First-principles data

With DFT (PBEsol), we obtain for orthorhombic RhRuZnZr (space group No. 47) a ΔE<sub>f</sub> of -0.54 eV per atom.
With vdW-DF-cx, we obtain for monoclinic AuCl<sub>2</sub>CsIRb<sub>3</sub> (space group No. 6) a ΔE<sub>f</sub> of -1.67 eV per atom.